DFT results

PBEsol on HSE06 geometries predicts that the (Ca_{Al} + F_{O}) complex in corundum (aluminum(III) oxide) (charge +2, spin 1, about C1 symmetry, nucleus: Al with 6 O at 1.80 to 2.13 Å, 6.47 Å from the atom with the most spin) (remark: the isotropic part lacks core polarization) has an isotropic ²⁷Al HFCC of -7.28 MHz and a b(²⁷Al) = (A∥ − A_iso)/2 of 0.10 MHz. r2SCAN on HSE06 geometries predicts that Ta_{Al} in wurtzite aluminium nitride (P63mc) (charge +1, spin 1/2, about Cs symmetry, nucleus: Al with 4 N at 1.86 to 1.93 Å, 2.99 Å from the atom with the most spin, mean of 2 alike) (remark: the isotropic part lacks core polarization) has an isotropic ²⁷Al HFCC of 7.88 MHz and a b(²⁷Al) = (A∥ − A_iso)/2 of 0.41 MHz.